Formula & Space group & Method & Result \\
\hline
As2SeS2 & P2_1 & r2SCAN+rVV10 & volume 25.4 Å³/atom \\
Rb2MgCdI6 & Fm-3m & r2SCAN+rVV10 & density-of-states mass of the electrons 0.19 mₑ; electron mass in the lightest direction 0.20 mₑ; electron mass in the heaviest direction 0.20 mₑ; electrons' distance to the next band at their edge 3.18 eV; density-of-states mass of the holes 4.62 mₑ; hole mass in the lightest direction 1.12 mₑ \\
LiAg2 & P-3m1 & optB86b-vdW & formation energy -0.11 eV/atom \\
Na3SbSe3 & P2_13 & hybrid DFT (HSE06) & calculated band gap 2.71 eV \\
CuGa5Se8 & P-42m & DFT (r2SCAN) & density 5.18 g/cm³; energy above competing phases 2 meV/atom; cohesive energy 3.40 eV/atom \\
C15 ZrFe2 & Fd-3m & time-dependent LDA & main peak of electron energy loss by TDDFT 19.9 eV \\
Zr6ReTe2 & P-62m & DFT (PBEsol) & logarithmic mean energy of the phonons that couple 11.6 meV; London penetration depth without defects 84 nm; coherence length without defects 36 nm; spread of the superconducting gap over the Fermi surface 42 %; product of λ and the phonons' mean square energy 176 meV² \\
Tl2HgS2 & Pbam & hybrid DFT (HSE06) & calculated band gap 1.36 eV \\